First-principles data

compound & system & theory & remark & result \\
\hline
the reaction NH2* + O* → NH* + OH* on Al/Rh-terminated RhAl(110) & - & RPBE//rev-vdW-DF2 & not checked against measurements & reaction energy for separately adsorbed reactants and products 0.21 eV \\
heavily zinc-doped InAs (F-43m, 1.1×10²¹ dopant atoms/cm³ on 6.25% of the indium sites) & neutral dopants in a periodic supercell, lattice constants fixed at the undoped r2SCAN+rVV10 values, without SOC & r2SCAN & not checked against measurements & VBM position above EF 0.273 eV; CBM position above EF 0.417 eV \\
baddeleyite-type HfO2 & Ti interstitial (Ti(i)), in the q = +4 charge state & r2SCAN & such values missed their lab check & initial-state O 1s core-level shift ΔEB with respect to the perfect crystal for the atom at 1.8 Å from the defect centre 2.31 eV; initial-state O 1s core-level binding energy shift relative to pristine bulk for an atom 1.9 Å from the defect center (3rd highest value among 3 inequivalent site types at that distance) 1.78 eV; initial-state O 1s core-level binding energy shift relative to the pristine crystal for an atom 1.9 Å from the defect center (2nd highest value among 3 inequivalent site types at that distance) 1.85 eV; oxygen 1s initial-state core-level shift (CLS) in binding energy with respect to the pristine crystal, for the one atom with the highest value among 3 inequivalent types 1.9 Å from the center of the defect 2.07 eV; initial-state O 1s core-level shift ΔEB with respect to the perfect crystal for the atom at 2.0 Å from the defect centre 1.62 eV; initial-state O 1s core-level shift ΔEB with respect to the perfect crystal for the atom at 2.9 Å from the defect centre 0.84 eV \\
[CoCl(OH)(H2O)3] dissolved in water & trigonal bipyramidal, quartet & B3LYP-D4/C-PCM with no outer waters & - & length of the O–H bond to the most positive H atom 0.971 Å; vibrational zero-point energy 226.1 kJ/mol; coordination number of cobalt 5 \\
two-atom system of uncharged Mn and Hg in free space & lowest electronic state found, unrestricted calculation & scalar-relativistic MP2 & unlike r2SCAN's & number of excess majority-spin electrons at a distance of 0.8 Å 1; number of excess majority-spin electrons at a distance of 1.6 Å 7 \\
amorphous In-Ga-Zn-O (In:Ga:Zn = 5:1:3) & O atom (bonded to 2 In and 1 Ga at 1.82 to 2.13 Å), pristine, quenched model 4 & HSE06 on r2SCAN geometries & such values missed their lab check; a learned potential made the glass & ¹⁷O C_Q 5.75 MHz \\
underdense amorphous InGaZnO4 of density 5.53 g/cm³ & In atom (bonded to 5 O; 3.45 Å from the defect) at interstitial H (charge -1; as H on metal; nearest metals In at 1.8 Å, In at 2.1 Å, Zn at 2.9 Å, In at 3.4 Å and In at 3.5 Å) & r2SCAN & not checked against measurements; a learned potential made the glass; usually not the lowest form at this charge; without the cell's charged background, about 0.2 eV higher per unit of positive charge; with the core hole its sign may differ & initial-state In 1s core-level binding energy shift relative to the In average in the defect-free film -0.41 eV; change in the atom's initial-state In 1s binding energy on introducing the defect -0.12 eV \\
Si & pair made of the F interstitial and a substitutional N impurity (F(i)–N(Si)), charge 0, atom: N with 3 Si at 1.82 to 1.84 Å and 1 F at 2.34 Å, part of the defect & HSE06 ΔSCF on r2SCAN geometries & such values missed their lab check; one k-point can split like atoms by about 0.3 eV & N 1s BE shift referenced to the nitrogen-on-silicon defect with charge -1 0.29 eV \\